Computed values

* bare, unpassivated (110) InP, C atom (bonded to 3 H and Si; one of 3 alike) of intact adsorbed SiMe3(NMe2), coverage 0.68 × 10¹⁴ cm⁻²: r²SCAN on r²SCAN+rVV10 geometries initial-state Bader charge of C (no core hole) -0.73 e, Bader charge of C with the core hole (hole charge included) -1.43 e, number of electrons gained by the adsorbate on core-hole formation from Bader analysis, which overestimates the charge transfer 0.12, full span of initial-state C 1s XPS shifts within the set of like atoms (highest − lowest) 0.21 eV
* amorphous Si$_{3}$N$_{4}$ surface with 4.3 NH$_{2}$ and 4.3 NH groups per nm², C atom (in a molecule with no bond to the surface; bonded to 2 O and C) of intact adsorbed acetic acid, coverage 0.86 × 10¹⁴ cm⁻²: r²SCAN on r²SCAN+rVV10 geometries (remark: one small patch, and a learned potential made the glass; the surface is metastable, as it has a lower form) initial-state Bader charge of C (no core hole) 1.63 e